Al4AsPSb2 [Amm2, #38] by LDA => compression modulus 67 GPa
Zr-Zn-In compound ZrZnIn2 [P4/mmm, #123] by PBEsol => compression modulus 96 GPa
As2Ga6P3Sb [P3m1, #156] by PBEsol => compression modulus 71 GPa
Al4As2PSb [I-4, #82] by PET-OMAD-S+D3(BJ) (machine-learned potential) => compression modulus 71 GPa
Fe8Co2GaSn [I4/mmm] by PBEsol => compression modulus 174 GPa
Y-Sc-Ag compound Y3ScAg4 [Im-3m, #229] by PET-OMAD-S (machine-learned potential) => compression modulus 71 GPa
niobium telluride Nb3Te [Pm-3n, #223] by r2SCAN => compression modulus 179 GPa
Hf2PtTe6 [P-3m1] by rVV10 => compression modulus 35 GPa
InGaAl6N8 [P3m1] by PBEsol => compression modulus 188 GPa
C2Hf3N2Ti [P4mm, #99] by PBEsol => compression modulus 263 GPa
Zn4S2SeTe [P3m1] by Stillinger-Weber (force field) => compression modulus 98 GPa
magnesium indium nitride Mg2InN [R-3m, #166] by PET-OMat-S (machine-learned potential) => compression modulus 62 GPa